Simulation summary

| Compound | Symmetry | Theory | net magnetic moment μ [μ_B/atom] |
|---|---|---|---|
| Ta5CN4 | P-6m2, No. 187 | r2SCAN | 0.00 |
| ZrHf2O6 | P4_2/mnm, No. 136 | HSE06 | 0.00 |
| Hg4SiO4 | I4_1/a, No. 88 | r²SCAN+rVV10 | 0.00 |
| SnBiLaS5 | Pnma, No. 62 | r²SCAN+rVV10 | 0.00 |
| BiNb4Se | P4mm, No. 99 | r2SCAN | 0.00 |
| cubic Ag2O | Pn-3m, No. 224 | r2SCAN | 0.00 |
| pyrochlore Os2Ca2O7 | - | r2SCAN | 0.00 |
| ThCeO4 | R-3m, No. 166 | r2SCAN | 0.00 |
| ScInS2 | P63/mmc | r2SCAN | 0.00 |
| SrRu2S5 | P-1 | r2SCAN | 0.00 |
| Mg2W3O8 | P63mc | r²SCANh | 0.00 |
| Pt3Se2 | Cmmm, No. 65 | r²SCAN+rVV10 | 0.00 |
| colquiriite-type FeCaLiF6 | - | HSE06 | 0.00 |
| NbLaO3 | P-1, No. 2 | r2SCAN | 0.00 |
| Os2Ce | P6_3/mmc, No. 194 | r2SCAN | 0.00 |
| Ag4Pd5Cr | R-3m, No. 166 | r2SCAN | 0.00 |